According to DFT (PBEsol), HgCdSb₂As₂ (Pm) has a calculated E_gap of 0.00 eV.
According to DFT-LDA, α-N (Pa-3) (at 2 GPa) (remark: doubtful: the result may have an error that comes from the set-up or the analysis) has a softest optical mode frequency at q = 0 (negative if unstable) of -25.98 cm^-1.